First-principles data

formula, space group, system, measured, theory, result
Hf1 Nb1 Si1, "P4/nmm, tetragonal", (112) surface plane, -, r²SCAN, work function 3.96 eV
ordered Zr0.125Ti0.875NbSbO6, "P1, triclinic", -, -, r2SCANh, volume 12.3 Å³ per atom
Ca1 Co1 La2 O6, "R-3, rhombohedral", -, -, r²SCAN, formation energy from the elements -2.85 eV/atom
As2 Eu4 O1, "I4/mmm, tetragonal", -, -, r²SCAN, elastic shear modulus 35 GPa; modulus of elasticity in tension 87 GPa
Rb1 Se2 Y1, "R-3m, rhombohedral", -, -, HSE, theoretical E_gap 2.77 eV
Cd3O2S, Cc, (010) surface, -, band alignment in G0W0 (on r2SCAN's bands), E_vac − E_VBM at the G0W0 level 7.02 eV; electron affinity χ of the lowest-energy surface from G_0W_0 5.90 eV
Ge1 S4 Zn2, "I-42m, tetragonal", -, -, HSE, theoretical smallest direct gap 3.60 eV; volumetric mass density 3.63 g/cm^3; formation energy with respect to competing phases 17 meV/atom
Sb2 Zr1, "I4/mcm, tetragonal", -, -, r²SCAN, elastic shear modulus 49 GPa; modulus of elasticity in tension 124 GPa
Co2 Ge1, "Pnma, orthorhombic", "(010) surface plane, nonmagnetic calculation", -, r²SCAN, surface energy σ 2.21 J/m2
B1 ScN, -, -, -, G₀W₀@r2SCAN, minimum vertical band gap from one-shot GW with spin-orbit coupling 2.11 eV; theoretical energy difference between the lowest direct and fundamental quasiparticle gaps (G₀W₀ including spin–orbit coupling) 1.02 eV
I2 O1 Ta1, "C2/m, monoclinic", -, -, optB86b-vdW, net spin moment 0.00 μB/atom
C5 Sc1 Ta4, "R-3m, rhombohedral", -, -, r²SCAN, B_0 298 GPa
Ag7 In2 Mg3, "I4/mmm, tetragonal", -, -, r²SCAN, B_0 82 GPa
bixbyite Sc2O3, -, -, band gap 6.0 eV (approximate), G₀W₀@r2SCAN, theoretical G₀W₀ gap 6.48 eV
Ga2Si2O7, P21/c, (001) surface, -, r²SCAN, surface energy σ 0.94 J/m2
Mg2 S5 Tl2, "P-3m1, trigonal", -, -, r2SCAN+rVV10, formation energy from the elements -0.84 eV/atom
Li4 Ni3 O16 Ti5, "Cm, monoclinic", -, -, r2SCAN+U+rVV10, volumetric mass density 4.21 g/cm^3; formation energy with respect to competing phases 41 meV/atom
O1 Sn3 Zr5, "P6_3/mcm, hexagonal", -, -, r²SCAN, volume 19.8 Å³ per atom
Ba2 In1 Te5 Y1, "Cmc2_1, orthorhombic", -, -, r²SCAN, ε_∞ (r2SCAN) 7.56
Cu1 Ga1 O8 S2, "C2/m, monoclinic", -, -, HSE, theoretical smallest direct gap 4.29 eV; theoretical band gap with SOC 4.10 eV; volumetric mass density 3.32 g/cm^3; formation energy with respect to competing phases 21 meV/atom
zeta-Ta4C3, -, -, -, r²SCAN, formation energy from the elements -0.71 eV/atom
Cr1 Ni2 Se4, "C2/m, monoclinic", "(101) surface plane, slab: large", -, r²SCAN, adsorption energy E_ads of F at the r2SCAN level 0.658 eV
Ba6ThO8, Fm-3m, -, -, r²SCAN, energy of the self-trapped hole level above the valence band maximum 1.21 eV; E_ST(h⁺) 0.454 eV
ordered Cd0.5Zn0.5Te, "I-42d, tetragonal", -, -, "the study of doping limits (r2SCAN+rVV10, against HSE06's band edges)", n-type Fermi-level limit below E_C 0.09 eV; p-type doping limit relative to the valence band maximum -0.45 eV; lesser of the p-type doping limit above E_V and the n-type doping limit below E_C -0.45 eV
Bi2 Te4 Tl1, "R-3m, rhombohedral", -, -, r2SCAN+rVV10, formation energy from the elements -0.24 eV/atom
6H-CaAlSi, -, -, -, GGA-PBEsol, B_0 60 GPa
Cr7 Ti6, "R-3m, rhombohedral", -, -, r²SCAN, formation energy from the elements 0.14 eV/atom
H3 Ru1 Sc1, "Pm-3m, cubic", -, -, r2SCAN+rVV10, volumetric mass density 5.77 g/cm^3; cohesive energy (E_coh) 4.01 eV/atom; total density of states (TDOS) at E_F 0.423 per eV per atom
Mg6 S5 Se1, "C2/m, monoclinic", -, -, "the study of doping limits (r2SCAN, against HSE06's band edges)", n-type Fermi-level limit below E_C 0.045 eV; p-type doping limit relative to the valence band maximum 0.23 eV
Al3 C8 Nb12, "P6_3/mcm, hexagonal", -, -, r²SCAN, volumetric mass density 6.94 g/cm^3; formation energy with respect to competing phases -16 meV/atom; cohesive energy (E_coh) 7.14 eV/atom; total density of states (TDOS) at E_F 0.26 per eV per atom
O5 Sc2 Zr1, "Cmc2_1, orthorhombic", -, -, r²SCAN, volumetric mass density 4.02 g/cm^3; formation energy with respect to competing phases 22 meV/atom; cohesive energy (E_coh) 7.27 eV/atom
Ni4 Pb3 Sn1, "Pmmn, orthorhombic", (001) surface plane, -, RPBE, energy of hydrogen adsorption with the revised Perdew–Burke–Ernzerhof (RPBE) functional -0.38 eV; E_ads of OH (RPBE) 0.31 eV; ΔE(*H) − ΔE(*OH) (GGA-RPBE) -0.69 eV